Calculated properties

compound	space group	system	functional	remark	result
ZrIrGa$_{2}$ (001) surface	Cmcm	12.8 Å thick	HSE12s	-	electron work function 4.2 eV
In$_{2}$Ga$_{2}$PAs$_{3}$	C2	neutral V$_{As}$ (site 1 of 2), 32 atoms/cell	DFT-r2SCAN	-	average outward movement of the atoms coordinating the defect site -0.100 Å; maximum displacement of a host atom from its unrelaxed position 0.549 Å
Na$_{3}$WO$_{4}$Cl	P4/nmm	-	optB86b-vdW	-	calculated widest band gap in the vicinity of the Fermi level 4.708 eV; calculated occupied-unoccupied gap 4.708 eV
ZrB2	P-3m1	Ni substituting for Zr, 1 in 18	DFT-PBEsol	-	density of states N(E) averaged over approximately E$_{F}$ ± 0.4 eV 0.163 states/eV per atom
LaAlGe$_{2}$	-	(001)-oriented film, around 7 Å in thickness, indices relative to the ordered structure's axes, outermost Al exchanged for Cu	HSE12s+SOC	-	calculated band-gap energy 0.0 eV
NaPdTl$_{2}$F$_{6}$	I4/mmm	neutral F$_{i}$, 30-atom simulation cell, with respect to the elemental phases	rev-vdW-DF2	doubtful: it includes the strain energy of another functional's geometry	formation enthalpy -0.4 eV
4Hb-TaSe2	P63/mmc	Ge substituting for Se (site 1 of 2), 1 in 24	SCAN+rVV10	-	density of states N(E) averaged over approximately E$_{F}$ ± 0.4 eV 0.521 states/eV per atom
LiNbO3-type ZnSnO$_{3}$	R3c	Bi$_{Zn}$, site fraction 1/8	DFT (LDA)	doubtful: it includes the strain energy of another functional's geometry	substitutional energy 2.7 eV
Cs$_{2}$GeCl$_{5}$Br (100) surface	I4mm	14.7 Å thick	DFT-HSE06	-	surface energy 0.1 J/m^2
Re$_{2}$S$_{3}$Se	P-1	-	HSE06+D3(BJ)	-	calculated band-gap energy 1.6 eV
Mg$_{2}$CdZn$_{2}$O$_{5}$	I-4m2	Au$_{Mg}$, site fraction 1/10	BEEF-vdW	-	total spin moment m$_{s}$ of the cell 1.002 μ_B; highest spin magnetic moment among all atomic sites 0.254 μ_B
scheelite-type ScVO$_{4}$	I4$_{1}$/a	Te$_{V}$, site fraction 1/4	DFT-r2SCAN	-	substitutional energy 6.4 eV
W2NbTiN4	Amm2	F replacing N (next to 2 Nb, 1 Ti and 3 W), 1 out of 12	r2SCAN+rVV10	-	substitutional energy 2.1 eV
Cs$_{2}$CdAsH (100) surface	P2$_{1}$/m	14.5 Å thick	DFT-r2SCAN	-	film thickness (nucleus to nucleus) 11.90 Å; minimum distance between any two atoms 1.878 Å
Zr$_{5}$Ag	P4/mmm	neutral V$_{Zr}$ (site 1 of 3), 24 atoms/cell	DFT-r2SCAN	-	density of states N(E) averaged over approximately E$_{F}$ ± 0.4 eV 1.043 states/eV per atom
BaNi$_{2}$Ge	R-3m	-	DFT-PBEsol	-	softest optical mode frequency at q = 0 (negative if unstable) 53.45 cm⁻¹
CoSn	-	(10-10)-oriented film, ~10 Å thick	DFT-r2SCAN	-	electron work function 4.3 eV
half-Heusler ErNiSb	F-43m	(110) surface, 8.8 Å film	DFT-PBEsol	-	net magnetization 0.9 μB/atom
Nb2Cr3Fe	R-3m	-	DFT-PBEsol	-	density of states N(E) averaged over approximately E$_{F}$ ± 0.4 eV 1.301 states/eV per atom; degree of spin polarisation around E$_{F}$ 6.16 %; highest spin magnetic moment among all atomic sites 0.922 μ_B
Cu2P	-	(111) film, about 12 Å thick, with Au for the outermost Cu	DFT (LDA)	-	density of states N(E) averaged over approximately E$_{F}$ ± 0.2 eV 0.443 states/eV per atom
YTaN2O	Pmc21	-	r2SCAN+rVV10	-	heat of formation -2.3 eV per atom
Ru$_{2}$PtAl$_{3}$	-	(101)-oriented film, ~11 Å thick ({310} of the parent cubic lattice), outermost Al replaced by Ge	DFT-HSE06	-	calculated band-gap energy 0.0 eV
Cu$_{7}$Zn$_{2}$	P-62m	-	DFT-HSE06	-	density of states N(E) averaged over approximately E$_{F}$ ± 0.2 eV 0.190 states/eV per atom
Co$_{2}$AgAl$_{4}$	R-3m	-	MACE-MPA-0 (machine-learned potential)	-	mean atomic volume 14 Å3/atom